Computed values

Task: estimate the r2SCAN with HSE06 band edges result for beryllium substituting for boron in orthorhombic YB₃O₆ [Ibam, orthorhombic] (site 4b at 0.5 0 0.25, in the growth that favours it most) (remark: further charges may be stable).
Answer: formation energy with Fermi level in mid gap -0.27 eV

Task: estimate the r2SCAN result for the (100) surface of cubic TiNiCuIn [F-43m, cubic] (TiIn termination above NiCu).
Answer: work function 4.22 eV

Task: estimate the r2SCAN with HSE06 band edges result for zirconium substituting for yttrium in monoclinic Y₄Ga₂O₉ [P2₁/c, monoclinic] (site 4e at 0.27 0.1 0.8, in the growth that favours it most) (remark: further charges may be stable).
Answer: formation energy with Fermi level at valence band top (charge +1) -3.03 eV

Task: estimate the HSE06 result for the (10-10) surface of InAl11O17 [P63/mmc] (ending in In (out of InAl6O3) over half a plane of O, Al6O3 (out of InAl6O3) and 2 O, from the bulk band edges).
Answer: electron affinity 1.20 eV

Q: What does r2SCAN give for Fe6SnSi [P4/mmm]?
A: The magnetisation is 1.74 T and the spin polarisation at Fermi level is -45 %.

Task: estimate the DD-RSH-CAM result for a hydrogen interstitial in luzonite Ga₀.₇₅Al₀.₂₅As.
Answer: transition level above valence band (+1/-1) 1.02 eV and transition level below conduction band (+1/-1) 0.82 eV

Task: estimate the r2SCAN with HSE06 band edges result for monoclinic SrCuInS₃ [P2₁/m, monoclinic].
Answer: p type limit above valence band -0.43 eV and n type limit below conduction band 0.70 eV

Task: estimate the HSE06 result for the (10-10) surface of trigonal BaMg₂FeH₈ [P-3m1, trigonal] (MgH₂ termination above 2 H, from the bulk band edges).
Answer: electron affinity 1.78 eV